Si3N4/Al0.25Ga0.75N stack with interfaces on the polar Al0.25Ga0.75N faces, N dangling bond (backed by two Si and one Ga) (charge 0; spin moment 1 μB; 1.3 Å into the amorphous Si3N4 from the interface at the metal face (0001) of Al0.25Ga0.75N; nearest its centre are N at 0.0 Å, Si at 1.7 Å and Si at 1.8 Å) in a stack / PBEsol on HSE06 geometries (remark: atoms' shifts narrowly missed their lab check; one small model of the interface; the carrier is trapped on other atoms nearby) / initial-state N 1s binding-energy shift caused by the defect (one atom 2.9 Å from the defect's centre): -0.26 eV / initial-state N 1s binding-energy shift caused by the defect (one atom 3.0 Å from the defect's centre, the lower in value of 2 sorts there): -0.22 eV / initial-state N 1s binding-energy shift caused by the defect (one atom 3.0 Å from the defect's centre, the higher in value of 2 sorts there): -0.13 eV / initial-state N 1s binding-energy shift caused by the defect (one atom 3.1 Å from the defect's centre, the 3rd highest in value of 3 sorts there): -0.40 eV / initial-state N 1s binding-energy shift caused by the defect (one atom 3.1 Å from the defect's centre, the 2nd highest in value of 3 sorts there): -0.23 eV / initial-state N 1s binding-energy shift caused by the defect (one atom 3.1 Å from the defect's centre, the highest in value of 3 sorts there): -0.05 eV